[r2SCAN meta-GGA] reduced-density amorphous InGaZnO4 (ρ = 5.24 g cm⁻³), O atom (neighbours Ga at 1.81 Å (which has 4 O), Zn at 1.99 Å (4 O), Zn at 2.05 Å (4 O), Zn at 2.06 Å (3 O); 2.8 Å from the defect) at an O vacancy holding one H (charge +1; as H on metal; the missing O was bonded to 1 Ga and 2 Zn; nearest metals Ga at 1.9 Å, Zn at 2.1 Å, Zn at 2.2 Å, Zn at 3.0 Å and Ga at 3.0 Å) (remark: such values missed their lab check; a learned potential made the glass; includes a lasting rearrangement of the glass): ¹⁷O C_Q = -2.72 MHz, η (EFG) = 0.80
[LAK on r²SCAN geometries] a-InGaZnO (In:Ga:Zn = 4:2:3), O atom (bonded to 3 In at 2.07 to 2.15 Å), no defects, quench #4 (remark: such values missed their lab check; a learned potential made the glass): ¹⁷O C_Q = 3.25 MHz
[HSE06 on r²SCAN geometries] a-InGaZnO (In:Ga:Zn = 5:1:6), O atom (bonded to 2 In and 2 Zn; 2.82 Å from the defect) at interstitial H (charge -1; as H on metal; nearest metals Zn at 1.7 Å, In at 2.0 Å, In at 2.8 Å, In at 3.0 Å and Zn at 3.1 Å) (remark: such values missed their lab check; a learned potential made the glass; usually not the lowest form at this charge): ¹⁷O C_Q = 2.65 MHz
[r²SCAN with semicore states] Ga2O3 in the amorphous phase, O atom (bonded to 3 Ga at 1.83 to 2.11 Å), no defects, quench #1 (remark: such values missed their lab check; a learned potential made the glass): ¹⁷O C_Q = 4.97 MHz
[r²SCAN with semicore states] non-crystalline In-Ga oxide of metal composition In:Ga = 2:1, O atom (bonded to 3 In at 2.09 to 2.14 Å), no defects, quench #2 (remark: such values missed their lab check; a learned potential made the glass): ¹⁷O C_Q = -3.01 MHz
[HSE06 on r²SCAN geometries] non-crystalline In-Ga oxide of metal composition In:Ga = 3:1, O atom (bonded to 4 In; to 3 In without the defect; 3.94 Å from the defect) at an O vacancy holding one H (charge +1; as H on metal; the missing O was bonded to 4 In; nearest metals In at 2.1 Å, In at 2.2 Å, In at 2.3 Å, In at 3.0 Å and Ga at 3.3 Å) (remark: such values missed their lab check; a learned potential made the glass): ¹⁷O C_Q = 3.40 MHz
[HSE06 on r²SCAN geometries] a-InGaZnO (In:Ga:Zn = 1:1:2), O atom (bonded to 2 Ga and 1 Zn; 2.98 Å from the defect) at interstitial H (charge -1; as a hydroxyl; nearest metals Ga at 2.3 Å, Zn at 2.4 Å, Zn at 2.5 Å, Ga at 2.6 Å and In at 2.8 Å) (remark: such values missed their lab check; a learned potential made the glass; metals trap two of the electrons, and in HSE06 such forms are almost never as stable as charge +1; includes a lasting rearrangement of the glass): ¹⁷O C_Q = -4.55 MHz
[LAK on r²SCAN geometries] a-InGaZnO (In:Ga:Zn = 3:1:2), O atom (bonded to 1 In and 3 Zn; 3.57 Å from the defect) at interstitial H (charge -1; as H on metal; nearest metals Zn at 1.8 Å, In at 1.8 Å, Ga at 2.3 Å, Zn at 2.6 Å and In at 3.5 Å) (remark: such values missed their lab check; a learned potential made the glass; usually not the lowest form at this charge): ¹⁷O C_Q = -3.52 MHz
[r2SCAN meta-GGA] amorphous In-Ga-Zn oxide (In:Ga:Zn = 1:2:1), O atom (bonded to 3 In and 1 Ga; 2.78 Å from the defect) at an O vacancy holding two H (charge +2; as one H on metal and a hydroxyl; the missing O was bonded to 2 In, 1 Ga and 1 Zn; nearest metals Zn at 2.0 Å, Ga at 2.1 Å, In at 2.5 Å, In at 2.9 Å and Ga at 3.2 Å) (remark: such values missed their lab check; a learned potential made the glass): ¹⁷O C_Q = 1.90 MHz, η (EFG) = 0.86
[r2SCAN meta-GGA] In2O3 in the amorphous phase, O atom (bonded to 4 In; 3.29 Å from the defect) at an O vacancy holding one H (charge +1; as H on metal; the missing O was bonded to 4 In; nearest metals In at 1.8 Å, In at 2.6 Å, In at 2.6 Å, In at 3.6 Å and In at 3.6 Å) (remark: such values missed their lab check; a learned potential made the glass; includes a lasting rearrangement of the glass): ¹⁷O C_Q = 2.17 MHz, η (EFG) = 0.77
[LAK on r²SCAN geometries] a-InGaZnO (In:Ga:Zn = 10:1:1), O atom (bonded to 3 In at 2.04 to 2.06 Å), no defects, quench #4 (remark: such values missed their lab check; a learned potential made the glass): ¹⁷O C_Q = 3.63 MHz
[LAK on r²SCAN geometries] non-crystalline Ga-Zn oxide of metal composition Ga:Zn = 1:1, O atom (bonded to 1 Ga and 3 Zn; 3.93 Å from the defect) at interstitial H (charge -1; as a hydroxyl; nearest metals Ga at 2.4 Å, Ga at 2.5 Å, Zn at 2.5 Å, Ga at 2.7 Å and Ga at 2.9 Å) (remark: such values missed their lab check; a learned potential made the glass; metals trap two of the electrons, and in HSE06 such forms are almost never as stable as charge +1; includes a lasting rearrangement of the glass; the sign means little, as η is near 1): ¹⁷O C_Q = -3.22 MHz